Calculated properties

formula	system	theory	isotropic hyperfine coupling constant for ⁹Be [MHz]	dipolar hyperfine coupling constant T of ⁹Be (A∥ = a_iso + 2T) [MHz]	quadrupole interaction constant eQV_zz/h for ⁹Be [MHz]	spin density integrated over the atom's Voronoi cell [electrons]
monoclinic Ga2O3	Be_Ga-In_Ga pair, charge 0, spin 1/2, on the Ga site with 4 O at a mean 1.84 Å and the Ga site with 6 O at a mean 2.00 Å, about C1 symmetry, nucleus: Be with 4 O at 1.61 to 1.84 Å, part of the defect, 1.84 Å from the atom with the most spin	r2SCAN on HSE06 geometries	3.45	-0.99	0.94	-0.009